DFT results

Q: What does r2SCAN+rVV10 give for Ba2SnI6 (space group R-3m, No. 166) (lattice parameters set to Sr2SnI6 values)?
A: The effective mass of electrons is 0.42 m₀.

Q: What does HLE17 give for gallium(II) oxide (GaO) (space group P4_12_12, No. 92)?
A: The effective mass of electrons is 0.77 m₀.

Q: What does DFT (PBEsol) give for BaSrZr2O6 (space group Imm2, No. 44) (uniaxial strain ∥ [100]: -2%)?
A: The effective mass of electrons is 0.67 m₀.

Task: estimate the r2SCAN+D3(BJ) result for Ag2BiSbO4 (space group C2).
Answer: effective mass of electrons 0.72 m₀

Task: estimate the HLE16 result for CdZrSi2O7 (space group C2, No. 5) (remark: doubtful).
Answer: effective mass of electrons 3.19 m₀

Task: estimate the DFT (r2SCAN) result for FrLiHgSe2 (space group I-4m2, No. 119).
Answer: effective mass of electrons 0.15 m₀

Task: estimate the hybrid DFT (HSE06) result for Cs2La2SSe3 (space group P3m1, No. 156).
Answer: effective mass of electrons 0.56 m₀

Task: estimate the DFT (LDA) result for Li2CdSTe (space group P3m1, No. 156) ((0001)-plane biaxial strain: +4.5%, cell clamped out of plane).
Answer: effective mass of electrons 0.13 m₀

Task: estimate the mBJ result for In2AlAs3 (space group Cm, No. 8).
Answer: effective mass of electrons 0.09 m₀

Q: What does rev-vdW-DF2 give for elemental nitrogen (N) (space group Immm, No. 71) (under an applied pressure of 6 GPa)?
A: The effective mass of electrons is 1.26 m₀.

Task: estimate the DFT (PBEsol) result for sodium metaantimonate (NaSbO3) (space group Cmcm, No. 63).
Answer: effective mass of electrons 0.48 m₀

Task: estimate the DFT (LDA) result for C14H12F12I2N2 (space group P-1, No. 2) (under an applied pressure of 6 GPa).
Answer: effective mass of electrons 1.05 m₀